Formula, Symmetry, Case, Method, Result
AlVO4, C2/m, interstitial H, r2SCAN with HSE06 band edges, "E_ZPL (hole capture, initial charge 0) 2.62 eV; dFC (hole capture, initial charge state 0) 0.76 eV; luminescence band maximum for radiative capture of a hole by the defect with charge 0 1.86 eV; emission bandwidth at 300 K for hole capture by a center of charge 0 0.61 eV"
(010) ZnNi4O5 surface, "Immm, orthorhombic", "outermost layer ZnNi4O5, subsurface ZnNi4O5", r2SCAN+U, local magnetic moment of the topmost Ni atoms 1.65 μB